First-principles data

HfZrO4 [P21], interstitial Si, an ordered alloy, in the growth that favours it most, with chemical potentials relative to the elements of -0.02 eV for Si; r2SCAN with HSE06 band edges (remark: a lower state may be missing; an unsure finite-size correction; not checked against measurements); defect formation energy at the valence band maximum (q = +4) -9.95 eV; E_form (EF at midgap) 1.46 eV
cubic Y2O3, Zn interstitial, atoms exchanged with reservoirs of the pure elements; DFT-HSE06 (remark: a lower state may be missing; the guest may have taken a host atom's site; not checked against measurements); defect formation energy at the valence band maximum (q = -2) 14.71 eV
monoclinic HfO2, N replacing O, 4e Wyckoff site, 3 Hf + 1 O neighbours, mean distance 2.19 Å, most favourable growth conditions, Δμ_N = -1.03 eV and Δμ_O = -4.13 eV relative to the elemental phases; r2SCAN with HSE06 band edges (remark: an unsure finite-size correction; not checked against measurements); defect formation energy at the valence band maximum (q = +5) -2.96 eV; defect formation energy at the valence band maximum (q = +4) -2.78 eV
3C-SiC [F-43m], Ca on C's site, in the growth that favours it most, with chemical potentials relative to the elements of -0.63 eV for Ca and -0.03 eV for C; r2SCAN with HSE06 band edges (remark: not converged with the cell's size; an unsure finite-size correction; not checked against measurements); defect formation energy at the valence band maximum (q = +4) 5.72 eV; defect formation energy at the valence band maximum (q = +3) 6.07 eV
alpha-As2Te3 [C2/m], I on Te's site, on the 4i site with 3 As neighbours at a mean 2.82 Å, in the growth that favours it most, with chemical potentials relative to the elements of -1.06 eV for I and -0.01 eV for Te; r2SCAN+rVV10 with HSE06 band edges (remark: a lower state may be missing; not checked against measurements); defect formation energy at the valence band maximum (q = +1) 0.86 eV; defect formation energy at the valence band maximum (q = 0) 1.34 eV; defect formation energy at the valence band maximum (q = -1) 1.73 eV; E_form (EF at midgap) 1.24 eV
zinc-blende AlAs, Si replacing Al, best-case growth conditions for incorporation, μ_Si = -0.16 eV and μ_Al = -1.16 eV with the elemental standard states as zero; r2SCAN with HSE06 band edges (remark: not checked against measurements); defect formation energy at the valence band maximum (q = +1) -0.73 eV; defect formation energy at the valence band maximum (q = -1) 3.61 eV; E_form (EF at midgap) 0.32 eV
zinc-blende Ge0.5Si0.5, I replacing Ge, best-case growth conditions for incorporation, μ_I = -1.06 eV and μ_Ge = 0 eV with the elemental standard states as zero; r2SCAN with HSE06 band edges (remark: not checked against measurements); defect formation energy at the valence band maximum (q = +2) 4.25 eV; defect formation energy at the valence band maximum (q = +1) 4.59 eV; defect formation energy at the valence band maximum (q = 0) 5.49 eV; defect formation energy at the valence band maximum (q = -1) 6.54 eV; defect formation energy at the valence band maximum (q = -3) 9.48 eV; E_form (EF at midgap) 5.14 eV
FeSi-type RuSi [P2_13], Ta interstitial, optimal growth conditions for doping, Ta at -0.8 eV on a chemical-potential scale where the pure element is 0; r2SCAN with HSE06 band edges (remark: an unsure finite-size correction; a lower state may be missing; the guest may have taken a host atom's site; not checked against measurements); defect formation energy at the valence band maximum (q = +1) 6.00 eV; defect formation energy at the valence band maximum (q = 0) 6.66 eV
monoclinic Ga2O3, Ti interstitial, optimal growth conditions for doping, Ti at -3.27 eV on a chemical-potential scale where the pure element is 0; r2SCAN with HSE06 band edges + a hydrogenic model with r2SCAN's band mass (remark: a lower state may be missing; not checked against measurements); defect formation energy at the valence band maximum (q = +1) 1.96 eV; defect formation energy at the valence band maximum (q = 0) 6.13 eV
zinc-blende GaP [F-43m], Sb replacing P, best-case growth conditions for incorporation, μ_Sb = 0 eV and μ_P = -0.58 eV with the elemental standard states as zero; r2SCAN with HSE06 band edges (remark: the defect may not keep this charge in a larger cell; not checked against measurements); defect formation energy at the valence band maximum (q = +2) 0.99 eV; defect formation energy at the valence band maximum (q = +1) 0.67 eV
alpha-quartz SiO2 [P3_221], Li replacing Si, best-case growth conditions for incorporation, μ_Li = -3.14 eV and μ_Si = -6.86 eV with the elemental standard states as zero; r2SCAN with HSE06 band edges (remark: an unsure finite-size correction; not checked against measurements); defect formation energy at the valence band maximum (q = -3) 18.75 eV
1T-HfS2, O replacing S, best-case growth conditions for incorporation, μ_O = -5 eV and μ_S = -1.85 eV with the elemental standard states as zero; r2SCAN+rVV10 with HSE06 band edges (remark: not checked against measurements); defect formation energy at the valence band maximum (q = 0) 0.74 eV; E_form (EF at midgap) 0.74 eV
2H-WS2 [P63/mmc], interstitial Cr, in the growth that favours it most, with chemical potentials relative to the elements of -0.61 eV for Cr; r2SCAN+rVV10 with HSE06 band edges (remark: a lower state may be missing; not checked against measurements); defect formation energy at the valence band maximum (q = +2) 1.38 eV; defect formation energy at the valence band maximum (q = +1) 1.44 eV; E_form (EF at midgap) 2.23 eV
ordered Ga0.125Al0.875N [Cm], Er replacing Ga, ordered alloy, Δμ_Er = 0 eV and Δμ_Ga = 0 eV relative to the elemental phases; r2SCAN with HSE06 band edges + a polaron self-interaction correction (remark: the guest's 4f shell is frozen; not checked against measurements); defect formation energy at the valence band maximum (q = +1) -0.97 eV
zinc-blende InP [F-43m], interstitial K, in the growth that favours it most, with chemical potentials relative to the elements of -0.86 eV for K; r2SCAN+rVV10 with HSE06 band edges (remark: a lower state may be missing; not checked against measurements); defect formation energy at the valence band maximum (q = +1) 1.52 eV; E_form (EF at midgap) 2.23 eV
h-BN [P63/mmc], interstitial Ti, in the growth that favours it most, with chemical potentials relative to the elements of -1.98 eV for Ti; r2SCAN+rVV10 with HSE06 band edges (remark: a lower state may be missing; not checked against measurements); defect formation energy at the valence band maximum (q = +1) 1.64 eV; defect formation energy at the valence band maximum (q = 0) 5.52 eV; defect formation energy at the valence band maximum (q = -1) 10.25 eV; defect formation energy at the valence band maximum (q = -2) 16.58 eV; E_form (EF at midgap) 4.40 eV
zeta-Nb2O5, As interstitial, atoms exchanged with reservoirs of the pure elements; DFT-HSE06 (remark: a lower state may be missing; not checked against measurements); defect formation energy at the valence band maximum (q = +3) -6.61 eV; defect formation energy at the valence band maximum (q = +2) -2.99 eV; defect formation energy at the valence band maximum (q = -1) 7.87 eV
ordered PbZr0.5Ti0.5O3 [R3m], Na interstitial, optimal growth conditions for doping, Na at -1.66 eV on a chemical-potential scale where the pure element is 0; r2SCAN with HSE06 band edges (remark: a lower state may be missing; not checked against measurements); defect formation energy at the valence band maximum (q = +1) 0.07 eV; E_form (EF at midgap) 2.01 eV
wurtzite CdS [P6_3mc], Ge replacing S, best-case growth conditions for incorporation, μ_Ge = 0 eV and μ_S = -1.57 eV with the elemental standard states as zero; r2SCAN+rVV10 with HSE06 band edges (remark: an unsure finite-size correction; not checked against measurements); defect formation energy at the valence band maximum (q = +4) -0.69 eV
3R-MoS2 [R3m], Si on S's site, on the 3a site with 3 Mo neighbours at a mean 2.40 Å, in the growth that favours it most, with chemical potentials relative to the elements of -0.59 eV for Si and -1.33 eV for S; r2SCAN+rVV10 with HSE06 band edges (remark: a lower state may be missing; not checked against measurements); defect formation energy at the valence band maximum (q = -1) 3.06 eV; defect formation energy at the valence band maximum (q = -2) 4.17 eV; E_form (EF at midgap) 2.35 eV
Cu2O (copper oxide) [Pn-3m], Ta replacing Cu, best-case growth conditions for incorporation, μ_Ta = -6.89 eV and μ_Cu = 0 eV with the elemental standard states as zero; r2SCAN with HSE06 band edges (remark: an unsure finite-size correction; not checked against measurements); defect formation energy at the valence band maximum (q = +3) 5.58 eV
ZrO2 (zirconium oxide) [P4_2/nmc], Mn interstitial, optimal growth conditions for doping, Mn at 0 eV on a chemical-potential scale where the pure element is 0; r2SCAN with HSE06 band edges (remark: a lower state may be missing; not checked against measurements); defect formation energy at the valence band maximum (q = +3) -7.59 eV; defect formation energy at the valence band maximum (q = +2) -4.33 eV; defect formation energy at the valence band maximum (q = +1) -0.44 eV; defect formation energy at the valence band maximum (q = 0) 3.77 eV; defect formation energy at the valence band maximum (q = -1) 9.37 eV
rhombohedral YOF, Ru interstitial, atoms exchanged with reservoirs of the pure elements; DFT-HSE06 (remark: a lower state may be missing; a hybrid suits this metal reservoir poorly; not checked against measurements); defect formation energy at the valence band maximum (q = 0) 6.35 eV; defect formation energy at the valence band maximum (q = -2) 17.79 eV
cubic Sc2O3, H interstitial, optimal growth conditions for doping, H at -0.71 eV on a chemical-potential scale where the pure element is 0; r2SCAN with HSE06 band edges (remark: a lower state may be missing; not checked against measurements); defect formation energy at the valence band maximum (q = +1) -1.90 eV; defect formation energy at the valence band maximum (q = -1) 5.35 eV; E_form (EF at midgap) 0.95 eV